Simulation summary

Calculations on Cu3Zn5 (space group Cmmm, orthorhombic) with r2SCAN yield a reflectance at a wavelength of 450 nm of 59 %, a reflectance at a wavelength of 550 nm of 52 %, a reflectance at a wavelength of 633 nm of 40 % and a reflectance at a wavelength of 650 nm of 56 %.

With r2SCAN, we obtain for Sr2Ca2Ni3C5 (space group C2/m) a reflectance at a wavelength of 450 nm of 32 %, a reflectance at a wavelength of 550 nm of 35 %, a reflectance at a wavelength of 633 nm of 34 % and a reflectance at a wavelength of 650 nm of 36 %.

With r2SCAN, we obtain for Fe6RhPd (space group Cmmm, orthorhombic) a reflectance at a wavelength of 450 nm of 52 %, a reflectance at a wavelength of 550 nm of 55 %, a reflectance at a wavelength of 633 nm of 60 % and a reflectance at a wavelength of 650 nm of 61 %.

With r2SCAN, we obtain for TaVPd (space group P4/nmm, tetragonal) a reflectance at a wavelength of 450 nm of 57 %, a reflectance at a wavelength of 550 nm of 57 %, a reflectance at a wavelength of 633 nm of 58 % and a reflectance at a wavelength of 650 nm of 57 %.

Calculations on YTiSn (space group P4/nmm) with r2SCAN yield a reflectance at a wavelength of 450 nm of 46 %, a reflectance at a wavelength of 550 nm of 50 %, a reflectance at a wavelength of 633 nm of 48 % and a reflectance at a wavelength of 650 nm of 48 %.

Calculations on Ca2Pt4Zn3 (space group Cmce, orthorhombic) with r2SCAN yield a reflectance at a wavelength of 450 nm of 54 %, a reflectance at a wavelength of 550 nm of 57 %, a reflectance at a wavelength of 633 nm of 59 % and a reflectance at a wavelength of 650 nm of 60 %.

With r2SCAN, we obtain for ZrNb3Sn2C2 (space group P3m1, trigonal) a reflectance at a wavelength of 450 nm of 47 %, a reflectance at a wavelength of 550 nm of 45 %, a reflectance at a wavelength of 633 nm of 48 % and a reflectance at a wavelength of 650 nm of 50 %.

Calculations on La4YCu5 (space group P4/mmm, tetragonal) with r2SCAN yield a reflectance at a wavelength of 450 nm of 53 %, a reflectance at a wavelength of 550 nm of 47 %, a reflectance at a wavelength of 633 nm of 49 % and a reflectance at a wavelength of 650 nm of 51 %.

With r2SCAN, we obtain for Ho3Ag4Sn4 (space group Immm, orthorhombic) a reflectance at a wavelength of 450 nm of 51 %, a reflectance at a wavelength of 550 nm of 48 %, a reflectance at a wavelength of 633 nm of 48 % and a reflectance at a wavelength of 650 nm of 49 %.

With r2SCAN, we obtain for Rh2GeAs (space group Pmn21, orthorhombic) a reflectance at a wavelength of 450 nm of 48 %, a reflectance at a wavelength of 550 nm of 52 %, a reflectance at a wavelength of 633 nm of 51 % and a reflectance at a wavelength of 650 nm of 51 %.

With r2SCAN, we obtain for ScSn2 (space group I41/amd, tetragonal) a reflectance at a wavelength of 450 nm of 55 %, a reflectance at a wavelength of 550 nm of 58 %, a reflectance at a wavelength of 633 nm of 61 % and a reflectance at a wavelength of 650 nm of 60 %.

With r2SCAN, we obtain for LaPtIn (space group Pnma, orthorhombic) a reflectance at a wavelength of 450 nm of 48 %, a reflectance at a wavelength of 550 nm of 49 %, a reflectance at a wavelength of 633 nm of 49 % and a reflectance at a wavelength of 650 nm of 51 %.

Calculations on PdPt6Zn2 (space group C2/m, monoclinic) with r2SCAN yield a reflectance at a wavelength of 450 nm of 58 %, a reflectance at a wavelength of 550 nm of 63 %, a reflectance at a wavelength of 633 nm of 67 % and a reflectance at a wavelength of 650 nm of 68 %.

With r2SCAN, we obtain for Sr2PdZn4Ge3 (space group P-4m2) a reflectance at a wavelength of 450 nm of 58 %, a reflectance at a wavelength of 550 nm of 52 %, a reflectance at a wavelength of 633 nm of 49 % and a reflectance at a wavelength of 650 nm of 47 %.

With r2SCAN, we obtain for BaCa2RhIn (space group P4/mmm, tetragonal) a reflectance at a wavelength of 450 nm of 39 %, a reflectance at a wavelength of 550 nm of 44 %, a reflectance at a wavelength of 633 nm of 45 % and a reflectance at a wavelength of 650 nm of 45 %.

With r2SCAN, we obtain for V15Rh (space group Pm-3m, cubic) a reflectance at a wavelength of 450 nm of 54 %, a reflectance at a wavelength of 550 nm of 54 %, a reflectance at a wavelength of 633 nm of 57 % and a reflectance at a wavelength of 650 nm of 57 %.

Calculations on RuPt2Au (space group R-3m) with r2SCAN yield a reflectance at a wavelength of 450 nm of 69 %, a reflectance at a wavelength of 550 nm of 74 %, a reflectance at a wavelength of 633 nm of 73 % and a reflectance at a wavelength of 650 nm of 74 %.

Calculations on Sc2Ru2In (space group Immm) with r2SCAN yield a reflectance at a wavelength of 450 nm of 54 %, a reflectance at a wavelength of 550 nm of 53 %, a reflectance at a wavelength of 633 nm of 58 % and a reflectance at a wavelength of 650 nm of 58 %.

Calculations on Fe2Pt3Cu2 (space group Cmmm, orthorhombic) with r2SCAN yield a reflectance at a wavelength of 450 nm of 60 %, a reflectance at a wavelength of 550 nm of 59 %, a reflectance at a wavelength of 633 nm of 62 % and a reflectance at a wavelength of 650 nm of 62 %.

Calculations on La2Rh3Ir2B4 (space group Fmmm, orthorhombic) with r2SCAN yield a reflectance at a wavelength of 450 nm of 45 %, a reflectance at a wavelength of 550 nm of 49 %, a reflectance at a wavelength of 633 nm of 50 % and a reflectance at a wavelength of 650 nm of 52 %.

With r2SCAN, we obtain for AgAu6Sn (space group Amm2, orthorhombic) a reflectance at a wavelength of 450 nm of 56 %, a reflectance at a wavelength of 550 nm of 73 %, a reflectance at a wavelength of 633 nm of 79 % and a reflectance at a wavelength of 650 nm of 80 %.

With r2SCAN, we obtain for SrNi2Sb2 (space group I4/mmm, tetragonal) a reflectance at a wavelength of 450 nm of 35 %, a reflectance at a wavelength of 550 nm of 48 %, a reflectance at a wavelength of 633 nm of 54 % and a reflectance at a wavelength of 650 nm of 54 %.

Calculations on BaAg2BiSb (space group P4/nmm) with r2SCAN+rVV10 yield a reflectance at a wavelength of 450 nm of 47 %, a reflectance at a wavelength of 550 nm of 41 %, a reflectance at a wavelength of 633 nm of 36 % and a reflectance at a wavelength of 650 nm of 35 %.

Calculations on Sc2IrPtAl4 (space group Amm2, orthorhombic) with r2SCAN yield a reflectance at a wavelength of 450 nm of 45 %, a reflectance at a wavelength of 550 nm of 53 %, a reflectance at a wavelength of 633 nm of 55 % and a reflectance at a wavelength of 650 nm of 56 %.